First-principles data

Q: What does DFT (r2SCAN) give for MoRu2Zn [P4/mmm]?
A: The optical dielectric constant (real part, 633 nm) is 15 and the imaginary relative permittivity (2nk) at 633 nm is 34.

Task: estimate the DFT (r2SCAN) result for RhPd6Au [P4/mmm].
Answer: optical dielectric constant (real part, 633 nm) -17 and imaginary relative permittivity (2nk) at 633 nm 21

Task: estimate the DFT (r2SCAN) result for Sr9Tl4H [I4/m].
Answer: optical dielectric constant (real part, 633 nm) -3.7 and imaginary relative permittivity (2nk) at 633 nm 13

Q: What does DFT (r2SCAN) give for Rh4Ir3Cu [C2/m]?
A: The optical dielectric constant (real part, 633 nm) is -35 and the imaginary relative permittivity (2nk) at 633 nm is 39.

Task: estimate the DFT (r2SCAN) result for ScFeRh2 [P4/mmm].
Answer: optical dielectric constant (real part, 633 nm) 0.06 and imaginary relative permittivity (2nk) at 633 nm 27

Q: What does DFT (r2SCAN) give for Ba2Au17 [R-3m]?
A: The optical dielectric constant (real part, 633 nm) is -11 and the imaginary relative permittivity (2nk) at 633 nm is 12.

Task: estimate the DFT (r2SCAN) result for CaPt2Si2 [P4/nmm].
Answer: optical dielectric constant (real part, 633 nm) -8.8 and imaginary relative permittivity (2nk) at 633 nm 12

Q: What does DFT (r2SCAN) give for Ti3MnPd2Al3 [P-62m]?
A: The optical dielectric constant (real part, 633 nm) is 5.4 and the imaginary relative permittivity (2nk) at 633 nm is 28.

Task: estimate the DFT (r2SCAN) result for YMg8Zn4 [I4/mmm].
Answer: optical dielectric constant (real part, 633 nm) -24 and imaginary relative permittivity (2nk) at 633 nm 30

Q: What does DFT (r2SCAN) give for Mg2Rh5GeP2 [P4/mbm]?
A: The optical dielectric constant (real part, 633 nm) is -0.68 and the imaginary relative permittivity (2nk) at 633 nm is 14.

Task: estimate the DFT (r2SCAN) result for Y2Ir5InSi2 [P4/mbm].
Answer: optical dielectric constant (real part, 633 nm) 2.7 and imaginary relative permittivity (2nk) at 633 nm 14

Q: What does DFT (r2SCAN) give for Rh2SnSb [Pmn21]?
A: The optical dielectric constant (real part, 633 nm) is 5.0 and the imaginary relative permittivity (2nk) at 633 nm is 22.

Q: What does DFT (r2SCAN) give for Rh5PdGa6 [Immm]?
A: The optical dielectric constant (real part, 633 nm) is 0.88 and the imaginary relative permittivity (2nk) at 633 nm is 12.

Task: estimate the DFT (r2SCAN) result for LaPd2Au10 [Fmmm].
Answer: optical dielectric constant (real part, 633 nm) -5.1 and imaginary relative permittivity (2nk) at 633 nm 18

Task: estimate the DFT (r2SCAN) result for Sr2Pt5Ga4 [Fmmm].
Answer: optical dielectric constant (real part, 633 nm) -7.4 and imaginary relative permittivity (2nk) at 633 nm 12

Task: estimate the DFT (r2SCAN) result for Sr2Rh4InGa3 [P-4m2].
Answer: optical dielectric constant (real part, 633 nm) -6.9 and imaginary relative permittivity (2nk) at 633 nm 17